Calculated properties

Compound; System; Theory; Remark; Piezoelectric constant e31 [C/m²]; Piezoelectric constant e15 [C/m²]; Piezoelectric constant e31,f of a clamped film [C/m²]
wurtzite GaN co-doped with Ca (16.7% of cation sites) and Si (16.7% of cation sites); zero external stress, random alloy modelled by one Ga32Ca8Si8N48 SQS, no domain walls; PBEsol; not checked against measurements; -0.46; -0.31; -0.73